First-principles data

compound	system	theory	isotropic ¹⁴N hfcc [MHz]	b(¹⁴N) in A∥ = a + 2b [MHz]	e²Qq/h (¹⁴N) [MHz]	N↑ − N↓ in the atom's Voronoi cell [electrons]
β-silicon nitride	Vac_N–Ge_Si complex, charge -2, spin 1/2, on the N site with 3 Si at a mean 1.74 Å, about Cs symmetry, nucleus: N with 3 Si at 1.71 to 1.78 Å, 3.78 Å from the atom with the most spin, mean of 2 alike	DD-PBE0 on HSE06 geometries	13.9	1.48	-2.22	0.036